## amorphous Ga-Zn mixed oxide with a molar Ga-to-Zn ratio of 1:5, Zn atom (bonded to 4 O; 3.02 Å from the defect) at an O vacancy with one H 2.3 Å away (charge -1; as H on metal; the missing O was bonded to 1 Ga and 3 Zn; the metals nearest to the vacant site are Zn at 1.3 Å, Ga at 1.5 Å, Zn at 2.0 Å, Zn at 2.4 Å and Zn at 3.5 Å)
LAK on r²SCAN geometries results
remark: such values missed their lab check; a learned potential made the glass; metals trap two of the electrons, and in HSE06 such forms are almost never as stable as charge +1
⁶⁷Zn quadrupolar coupling constant C_Q: 11.3 MHz

## ordered Hf0.5Zr0.5O2 in Pc, no. 7, F_O-Al_Zr complex, chemically ordered alloy, most stable configuration at every charge state
HSE06 results
remark: not checked against measurements
lowest principal elastic dipole moment at charge -2 and EF = Ev (positive sign: defect expands the lattice): -2.3 eV
middle eigenvalue of the elastic dipole tensor, charge state -2, EF at the valence band maximum (positive for lattice expansion): 4.3 eV
maximum eigenvalue of the elastic dipole tensor Pij for q = -2 and EF = E_VBM (positive = expansive): 9.3 eV

## TiO2:Er,H (rutile, 1 Er_Ti + 1 H_i in 16 f.u.), most stable configuration found, cell and ions fully relaxed, P1 symmetry, ideal rutile axes (a ≤ b)
LDA results
remark: not checked against measurements; the rutile cell can't hold a distortion that may lower it; the cell is polar, so this may be a frozen ferroelectric's response; undoped rutile TiO2 comes out much too soft; includes local shifts around the defects
polarization estimated from nominal ionic charges: 5.5 μC/cm²

## splitting of surface-bound Si2H6 into 2 surface-bound SiH3 fragments on ruthenium(10-15) with a pre-existing silicon coverage of 5.9 atoms per nm², cell cross-section 1.35 nm^2
harmonic transition-state theory on r²SCAN+rVV10//rev-vdW-DF2 results
remark: the same calculation in rev-vdW-DF2 missed its lab check on clean surfaces' barriers
log10 of the reverse rate coefficient in s⁻¹ per surface site at 300 °C, for unit coverages of the reacting species: -5.7
log10 of the fraction of gas-phase collisions with the surface that lead to reaction at 300 °C: 0.0

## HfO2 in Pca21, Al on Hf's site next to interstitial H, charge +1, spin 1/2, about C1 symmetry, nucleus: Al with 5 O at 1.85 to 1.97 Å and 1 H at 2.12 Å, part of the defect, 2.47 Å from the atom with the most spin
PBEsol on HSE06 geometries results
remark: a lower, rearranged state exists; the electron may be partly the host's own
²⁷Al quadrupolar coupling constant: 5.32 MHz
Voronoi atomic spin population ρ: 0.000 electrons

## amorphous SiO2 containing one OH for every six silicon atoms (simulated as Si36O75H6), reaction Si-OH + HBr → Si-Br + H2O of one molecule with one Si-OH bond, at one 1.61 Å bond picked as typical, with the attacked Si bonded to 4 O, and the leaving O to 1 H and 1 Si at an angle of 121° to the bond, with the molecule beside it, before it reacts
r²SCAN+rVV10 results
remark: the glass is a bond-switching model
separation between the Si under attack and the departing O: 1.60 angstrom
distance of the molecule's bromine atom from the attacked silicon atom: 4.06 angstrom
d(Br_molecule–H_transferred): 1.43 angstrom
r(leaving O···transferred H): 4.80 angstrom

## monoclinic ZrO2 in P21/c, no. 14, Be_Zr, total magnetization (μB): 0 for q = 0, 1 for q = -1, metastable minimum for q = 0
r²SCAN results
remark: it has rearranged away from the named sites; the same atoms are lower as another defect; one charge is never the lowest (negative U); from an extrapolated curve; such barriers missed their lab check, and real ones can be far lower
Eb,n (classical, CC diagram, q = 0 before capture): 0.00 eV

## amorphous Ga-Zn mixed oxide with a molar Ga-to-Zn ratio of 2:1, Ga atom (bonded to 4 O; 3.51 Å from the defect) at an O vacancy (charge +2; the missing O was bonded to 2 Ga and 1 Zn; nearest metals Zn at 1.9 Å, Ga at 1.9 Å, Ga at 3.0 Å, Zn at 3.3 Å and Ga at 3.5 Å)
LAK on r²SCAN geometries results
remark: such values missed their lab check; a learned potential made the glass; the sign means little, as η is near 1
⁷¹Ga quadrupolar coupling constant C_Q: 16.6 MHz